Calculated properties

Cd2SSe in Cm, No. 8, Cm ordering, 50% unlike pairs by r²SCAN -> formation energy -0.77 eV/atom
BiRuO3 in R3m, No. 160 by PBE -> formation energy -0.80 eV/atom
Fe2NF in R-3m, No. 166 by PBEsol (remark: doubtful) -> formation energy -0.59 eV/atom
ZrSiGe2 in R3m by PBE -> formation energy 0.25 eV/atom
WMoO6 in Amm2, No. 38 by r²SCAN -> formation energy -2.18 eV/atom
MnCoNiPb in F-43m by rVV10 -> formation energy 0.27 eV/atom
CaCdCo4O8 in F-43m, No. 216 by PBE -> formation energy -1.32 eV/atom
Ir2Au2Ga3Al3 in Pm, No. 6 by LDA -> formation energy -0.51 eV/atom